compound & system & method & remark & O 1s binding energy shift in the initial-state approximation, relative to the O mean in the pristine film [eV] & defect-induced initial-state shift in the O 1s binding energy of the same atom [eV] \\
\hline
amorphous phase of InGaZnO4 (270 K/ps quench) & O atom (bonded to 1 In and 2 Ga; 3.24 Å from the defect) at an O vacancy holding one H (charge -1; as H on metal; the missing O was bonded to 2 In, 1 Ga and 1 Zn; nearest metals Ga at 1.8 Å, Zn at 1.9 Å, In at 2.3 Å, In at 3.5 Å and In at 3.6 Å) & DFT (r2SCAN) & not checked against measurements; a learned potential made the glass; metals trap two of the electrons, and in HSE06 such forms are almost never as stable as charge +1; includes a lasting rearrangement of the glass; without the cell's charged background, about 0.2 eV higher per unit of positive charge; with the core hole its sign may differ & -0.19 & -0.29 \\
non-crystalline In–Ga–Zn oxide with [In]:[Ga]:[Zn] = 4:2:3 & O atom (bonded to 3 In and 1 Zn; 3.93 Å from the defect) at interstitial H (charge +1; as a hydroxyl; nearest metals Ga at 2.4 Å, In at 2.7 Å, Ga at 2.8 Å, In at 2.8 Å and In at 2.8 Å) & DFT (r2SCAN) & not checked against measurements; a learned potential made the glass; without the cell's charged background, about 0.2 eV higher per unit of positive charge; with the core hole its sign may differ & -0.23 & 0.10 \\
amorphous In-Ga-Zn oxide (In:Ga:Zn = 2:3:1) & O atom (bonded to 2 In and 1 Ga; 3.19 Å from the defect) at an O vacancy holding one H (charge -1; as H on metal; the missing O was bonded to 2 In, 1 Ga and 1 Zn; nearest metals In at 1.5 Å, In at 1.8 Å, In at 2.6 Å, In at 2.8 Å and Ga at 3.4 Å) & DFT (r2SCAN) & not checked against measurements; a learned potential made the glass; metals trap two of the electrons, and in HSE06 such forms are almost never as stable as charge +1; without the cell's charged background, about 0.2 eV higher per unit of positive charge; with the core hole its sign may differ & 0.25 & 0.18 \\
non-crystalline In–Ga–Zn oxide with [In]:[Ga]:[Zn] = 5:1:6 & O atom (bonded to 1 In, 1 Ga and 2 Zn; 2.86 Å from the defect) at interstitial H (charge +1; as a hydroxyl; nearest metals Zn at 2.5 Å, In at 2.5 Å, Ga at 2.6 Å, Zn at 2.7 Å and Zn at 3.0 Å) & DFT (r2SCAN) & not checked against measurements; a learned potential made the glass; includes a lasting rearrangement of the glass; without the cell's charged background, about 0.2 eV higher per unit of positive charge; with the core hole its sign may differ & 0.16 & -0.02 \\